{"formula": "Tutton salt Rb2Cu(SO4)2·6H2O", "xc": "r2SCAN+U+rVV10", "density [g/cm³]": 2.69, "energy above competing phases [meV/atom]": -5, "expt.": "density = 2.57 g/cm³"}
{"formula": "Bi2Sn3Te6", "sg": "R-3m", "xc": "r2SCAN+rVV10", "density [g/cm³]": 7.00, "energy above competing phases [meV/atom]": 3, "cohesive energy [eV/atom]": 3.05}